Simulation summary

crystal & space group & case & theory & remark & result \\
\hline
BeZn3Te4 & I-42m & P substituting for Te, 1 in 16 & PBEsol & - & theoretical largest E$_{g}$ near the Fermi energy 1.786 eV; theoretical HOMO-LUMO gap 0.000 eV \\
BiTeO4 & C2 & Sn substituting for Bi (site 3 of 3), 1 in 4 & HSE06 & doubtful & theoretical largest E$_{g}$ near the Fermi energy 1.392 eV \\
Ca6Sn2O & P-3m1 & neutral Ca vacancy, 27-atom cell & HISS+SOC & doubtful & theoretical largest E$_{g}$ near the Fermi energy 0.234 eV \\
AlHg$_{3}$Sr$_{2}$ & #187 & - & PBEsol & - & density of electronic states g(E) within roughly 0.4 eV on either side of the Fermi level 0.529 states/eV per atom \\
FeCrNbTa(110) surface & #99 & slab thickness = 8.6 Å & r2SCAN & - & density of electronic states g(E) within roughly 0.2 eV on either side of the Fermi level 0.814 states/eV per atom; spin polarisation in the vicinity of the Fermi level 6.22 %; largest on-site spin moment 2.503 μB \\
Ag5Sn & R32 & Cu substituting for Ag (next to 10 Ag and 2 Sn), 1 in 20 & N12 & doubtful: it includes the strain energy of another functional's geometry & ΔE$_{sub}$ 0.27 eV \\
VMg$_{6}$CaO$_{8}$ & #123 & Va$_{O}^{0}$ center (next to 1 Ca and 5 Mg), supercell size: 32 atoms, reference: pure elements & r2SCAN & - & defect formation energy 7.19 eV \\
GaIn$_{2}$Sc$_{2}$N$_{5}$ & #166 & Sc$_{In}^{0}$ center, supercell of 30 atoms & PBEsol & - & theoretical largest E$_{g}$ near the Fermi energy 1.680 eV; theoretical HOMO-LUMO gap 1.680 eV \\
HgCd$_{2}$O$_{3}$(010) surface & #44 & slab thickness = 10.8 Å & HLE17 & - & ionisation energy 7.10 eV \\
ZnRuZr$_{2}$(110) surface & #123 & slab thickness = 6.9 Å & TASK & - & workfunction 3.72 eV \\
Ni$_{2}$CoTe$_{2}$(010) surface & #72 & slab thickness = 10.4 Å & HISS & - & workfunction 4.82 eV \\
ZnCo$_{3}$(11-20) surface & #187 & slab thickness = 5.0 Å & PBEsol+DMFT & - & highest long-lived on-site d-electron moment in the paramagnetic (PM) phase 1.509 μB; largest unscreened (instantaneous) d-shell local moment 1.838 μB; quasiparticle mass enhancement 1/Z 3.695 \\